Q: What does r2SCAN meta-GGA give for V_Ga near the interface of pseudomorphic Al$_{0.5}$Ga$_{0.5}$N on GaN(0001) (6.2 Å into the GaN from interface 1, the Ga face, (0001), of GaN against Al0.5Ga0.5N, at a site bonded to 4 N) (remark: one site in one model; shallow levels aren't counted; the defect moves or rebonds away from this site)?
A: The energetically favoured charge state with E$_F$ at the top of the GaN valence band is 3 e and the q (E$_F$ at GaN CBM) is -3 e.

Task: estimate the HSE06 hybrid DFT result for an In–Zr defect pair (In$_{Hf}$–Zr$_{Hf}$) in monoclinic HfO$_2$ (charge +1, spin 1, about C1 symmetry, nucleus: O with 2 Hf at 2.07 to 2.10 Å and 1 In at 2.08 Å, 2.77 Å from the atom with the most spin).
Answer: net p-electron spin within the atom's projector augmented-wave sphere 0.063 electrons

Task: estimate the r2SCAN ΔSCF result for a Ge-for-Cd substitution in CdTe (charge +2, atom: Cd with 4 Te at 2.81 to 2.98 Å, 4.7 Å from the defect) (remark: such values missed their lab check, which had only other elements).
Answer: Cd 3d core-level shift (CLS) referenced to the ideal bulk crystal 0.57 eV, initial-state Cd 3d binding-energy shift with respect to the pristine crystal 0.58 eV and core-hole screening component of the cadmium 3d XPS chemical shift vs. the defect-free crystal -0.01 eV

Q: What does rev-vdW-DF2 with HSE06 band edges give for As on Mg's site in MgZnSe2 (P-4m2) (an ordered alloy, with the pure elements as reservoirs) (remark: not checked against measurements)?
A: The energy of defect formation with the Fermi level at the gap centre is 3.44 eV and the equilibrium charge state for a mid-gap Fermi level is 1 e.

Q: What does r2SCAN meta-GGA give for a Si-for-O substitution in rhombohedral YOF (No. 166) (remark: this charge state isn't settled)?
A: The Si off-site displacement, q = +2 is 2.00 Å.

Task: estimate the CCSD(T)//ωB97X-D3(BJ) result for the gas-phase dissociation VHEt3 → VEt3 + H (remark: not checked against measurements; some of this molecule's thresholds have a large triples correction).
Answer: energy required to break the bond at T = 0 K 2.26 eV

Q: What does RPBE-D3(0) on r2SCAN+rVV10 geometries give for one CO2 molecule on free-standing monolayer h-BN with a 13-atom hole (the three rings about one B) whose 9 rim atoms each carry one H (remark: r2SCAN+rVV10 missed its lab check on the few such cases measured; partly strain, at r2SCAN+rVV10's lattice constant)?
A: The permeation barrier from the physisorbed state is 0.014 eV.

Q: What does optB88-vdW//rev-vdW-DF2 give for CH$_2$ on CH$_2$CHCHCH$_2$-precovered Ru(0001) (2.0 CH$_2$CHCHCH$_2$/nm²) (1.02 nm² cell) (remark: the same calculation in rev-vdW-DF2 missed its lab check on clean surfaces)?
A: The ΔE$_{form}$ (ref. CH$_4$(g) and H$_2$(g)) is 0.60 eV and the weakening of adsorption relative to the clean surface (positive if weaker) is 0.10 eV.

Task: estimate the HSE06 ΔSCF on r2SCAN geometries result for an In atom (neighbours O at 2.14, 2.21, 2.21, 2.22, 2.22 and 2.46 Å; nearest metal Zn at 3.05 Å) in a-InGaZnO (In:Ga:Zn = 5:1:3) (defect-free, quenched sample 5) (remark: not checked against measurements; a learned potential made the glass).
Answer: In 3d core-level shift (CLS) from the mean In binding energy in the pristine film 0.14 eV

Q: What does CCSD(T) with measured sublimation enthalpies give for the reaction Pt(acac)2(g) + 6/5 (CH3)2NNH2(g) → Pt(s) + 6/5 CH3NCH2(g) + 12/5 C2H2(g) + 6/5 HCN(g) + 4 CO(g) + 29/5 H2(g) (acac: acetylacetonate)?
A: The ΔH$_r$ at 298 K is 8.84 eV.

Task: estimate the HSE06-D3(BJ)//r2SCAN+rVV10 with a ωB97M-V cluster correction result for the reaction N-H* + ZrCp(NMe2)3 → N-Zr(NMe2)3* + CpH (first ligand exchange) on β-Si$_3$N$_4$(0001) functionalized with 6.0 NH$_2$ and 6.0 NH per square nanometer (1.50 nm² cell) (remark: not checked against measurements).
Answer: reactant adsorption energy (negative if bound) -0.84 eV, energy of the separated products relative to the separated reactants 0.39 eV, net energy change for adsorption plus surface reaction, starting from separated reactants and excluding product desorption 0.21 eV and ΔE$_{des}$ (gaseous product) 0.17 eV

Task: estimate the harmonic transition-state theory on RPBE//rev-vdW-DF2 result for SiH$_3$N(CH$_3$)$_2$* → N(CH$_3$)$_2$* + SiH$_3$* on Si-terminated CoSi$_2$(111) with 6.3 CH$_2$CHCH$_2$ nm⁻² preadsorbed (1.12 nm² cell) (remark: the surface itself rearranges; the barrier may be too high, as the path starts above the reactants' lowest state; the layer rearranges into a higher form than its reference, and a lower one may exist; the search may have missed a lower arrangement of the layer; the barrier may be too low, as DFT didn't follow the whole path; a lower path may have been missed; may be too fast, as any rise to the separated fragments isn't counted; the reactant is unbound in this method, so this means little).
Answer: log10 k$_f$(200 °C) in s⁻¹ -84.5, log10 k$_f$(300 °C) in s⁻¹ -68.2 and log10 k$_f$(400 °C) in s⁻¹ -56.9

Q: What does r2SCAN+rVV10//rev-vdW-DF2 give for the reaction Al(CH3)2Cl2* → Al(CH3)Cl2* + CH3* on Al/Cu-terminated η2-CuAl(001) (axes b < c < a) (remark: this method puts whole depositions too far uphill)?
A: The energy of reaction with all species adsorbed separately is -0.58 eV.

Q: What does RPBE//r2SCAN+rVV10 give for the reaction O-H* + AlEt3 → O-AlEt2* + C2H6 (first ligand exchange) on hydroxylated (0001) surface of hexagonal La$_2$O$_3$ with 10.0 OH groups per nm² (1.20 nm² cell) (remark: r2SCAN+rVV10 missed its lab check on barriers)?
A: The activation energy from the adsorbed state is 0.82 eV, the transition state energy with respect to the isolated reactants is -0.01 eV and the reverse barrier from the adsorbed products is 2.15 eV.

Q: What does DD-RSH-CAM give for a Ti-for-Al substitution in ordered In$_{0.25}$Al$_{0.75}$As (No. 215) (an ordered alloy) (remark: this method missed its lab check on levels)?
A: The zero-phonon line for hole capture in charge state -1 is 1.55 eV, the relaxation energy E$_{rel}$ (hole capture, initial charge -1) is 0.15 eV, the average phonon energy for hole capture in charge state -1 is 30 meV, the Huang–Rhys factor (lower bound) for hole capture in the -1 charge state is 5.1, the classical activation barrier to radiationless hole capture at a centre of charge -1 is 3.22 eV and the luminescence band maximum for radiative capture of a hole by the defect with charge -1 is 1.40 eV.

Q: What does optB86b-vdW give for a bilayer of ZrSSe (Se-Zr-S from the bottom) on SnS2 midway between AbC AcB and AbC BaC stacking (sites lettered from the bottom, anions in capitals, strained to a common lattice) (remark: not checked against measurements)?
A: The potential step (top vacuum minus bottom vacuum) is 26.0 mV.